{"compound": "CdZnS2", "space_group": "P3m1", "system": "-1% biaxial strain in the (0001) plane", "method": "PBEsol", "remark": "doubtful", "static dielectric constant": 9.3}
{"compound": "Gd2O3", "space_group": "P-4m2", "method": "PBEsol", "bulk modulus B [GPa]": 112, "measured": "Gd2O3 (C-type cubic, Ia-3): bulk modulus = 134 GPa (B0' fixed at 4)"}
{"compound": "ZnCl2", "space_group": "R-3m", "method": "rVV10", "G_VRH [GPa]": 12.19, "Young's modulus (Voigt–Reuss–Hill average) [GPa]": 32.00, "C11 [GPa]": 73.70, "C12 [GPa]": 32.76, "C13 [GPa]": 11.23}
{"compound": "Ba2NiWS6", "space_group": "Fm-3m", "method": "revPBE", "theoretical band gap [eV]": 0.00}
{"compound": "PbSnCO", "space_group": "P3m1", "method": "rev-vdW-DF2", "remark": "without LO-TO splitting", "highest-frequency Γ mode without LO–TO splitting [cm⁻¹]": 561}
{"compound": "Li2NbSbSe6", "space_group": "R-3", "method": "PET-OMAD-S (machine-learned potential)", "G_VRH [GPa]": 18.08, "Young's modulus (Voigt–Reuss–Hill average) [GPa]": 47.22, "C11 [GPa]": 59.12, "C12 [GPa]": 18.71, "C13 [GPa]": 37.24, "C33 [GPa]": 76.62}
{"compound": "Mg3Zn3W2N8", "space_group": "Pm", "system": "(001) biaxial strain, ε = +3%", "method": "SevenNet-l3i5 (machine-learned potential)", "average volume per atom [Å³/atom]": 13.4}
{"compound": "Cs2BaPbCl6", "space_group": "P4/mmm", "system": "at 6 GPa", "method": "HSE06@PBE", "theoretical band gap [eV]": 2.85}
{"compound": "HfZrN2", "space_group": "P4/mmm", "system": "(001) biaxial strain, ε = -2%", "method": "PET-MAD-S 1.6 (machine-learned potential)", "total energy per atom referenced to zero strain [meV/atom]": 17.81, "direction-averaged in-plane stress σip (positive for tension) [GPa]": -12.65}
{"compound": "Ce2AsO2", "space_group": "I4/mmm", "method": "PBE", "density of states N(E) averaged over approximately EF ± 0.2 eV [states/eV per atom]": 1.843, "degree of spin polarisation around EF [%]": 91.23, "highest spin magnetic moment among all atomic sites [μ_B]": 0.428}
{"compound": "TiNb2TaO8", "space_group": "Pm", "system": "+2.4% biaxial strain in the (010) plane", "method": "PBE", "density of states N(E) averaged over approximately EF ± 0.4 eV [states/eV per atom]": 0.454, "degree of spin polarisation around EF [%]": 4.36, "direction-averaged in-plane stress σip (positive for tension) [GPa]": 7.262}
{"compound": "Fe2GaO4", "space_group": "Imma", "method": "PBEsol", "highest spin magnetic moment among all atomic sites [μ_B]": 3.576}
{"compound": "Mg2CdZnO4", "space_group": "P3m1", "system": "+2.25% shear strain between [1-100] and [0001]", "method": "GW (G0W0 from PBE)", "theoretical band gap [eV]": 2.06}
{"compound": "Al4HfC4", "space_group": "P-3m1", "method": "SevenNet-l3i5 (machine-learned potential)", "remark": "without LO-TO splitting", "highest-frequency Γ mode without LO–TO splitting [cm⁻¹]": 822}
{"compound": "TiTaNbRu3", "space_group": "Pmm2", "system": "at 8 GPa", "method": "PBE", "density of states N(E) averaged over approximately EF ± 0.4 eV [states/eV per atom]": 0.780}
{"compound": "FePI", "space_group": "Pmn2_1", "system": "[010] axis strained by +2%, remaining dimensions unchanged", "method": "MACE-MPA-0 (machine-learned potential)", "remark": "doubtful: it relaxed to a cell whose proportions differ from the given one's by over 8%", "softest optical mode frequency at q = 0 (negative if unstable) [cm⁻¹]": 60.63}
{"compound": "RbPbI2Br", "space_group": "Pmmm", "system": "at 4 GPa", "method": "PBE+D3(BJ)", "electron effective mass [m₀]": 0.27}
{"compound": "ScGaN2", "space_group": "P3m1", "method": "PBE", "average volume per atom [Å³/atom]": 13.2}
{"compound": "Ge2SSe", "system": "2D sheet, ε_biax = +0.5% in plane", "method": "PBE", "remark": "doubtful: it relaxed to a cell whose proportions differ from the given one's by over 8%", "total energy per atom referenced to zero strain [meV/atom]": 0.327, "mean in-plane 2D stress (positive = tensile) [N/m]": 0.246}
{"compound": "VSTe", "space_group": "P3m1", "method": "r2SCAN+rVV10", "density of states N(E) averaged over approximately EF ± 0.4 eV [states/eV per atom]": 0.634, "degree of spin polarisation around EF [%]": 74.57, "highest spin magnetic moment among all atomic sites [μ_B]": 1.448}
{"compound": "YPt5", "space_group": "P6/mmm", "method": "PBEsol", "average volume per atom [Å³/atom]": 17.7}
{"compound": "Fe3Pt2Co3", "space_group": "P-4m2", "method": "PET-OMat-S (machine-learned potential)", "softest optical mode frequency at q = 0 (negative if unstable) [cm⁻¹]": 89.19}
{"compound": "cubic SrHfO3", "method": "rev-vdW-DF2", "polycrystalline Poisson's ratio ν (Hill average)": 0.238, "longitudinal sound speed in the polycrystalline material [km s⁻¹]": 6.420, "transverse acoustic velocity vT in polycrystalline form [km s⁻¹]": 3.765, "ΘD (elastic) [K]": 517.1, "measured": "SrHfO3 (orthorhombic perovskite, Pnma): longitudinal speed of sound = 6118 m/s, or 6.118 km/s (ceramic, 298 K, 91% dense, ultrasonic pulse-echo), transverse speed of sound = 3531 m/s, or 3.531 km/s (ceramic, 298 K, 91% dense, ultrasonic pulse-echo), Debye temperature = 490 K (ceramic, from elastic constants, 91% dense, ultrasonic pulse-echo)"}
{"compound": "SnPt3S4", "space_group": "Pmmm", "method": "LDA", "formation energy from the elements [eV atom⁻¹]": -0.42}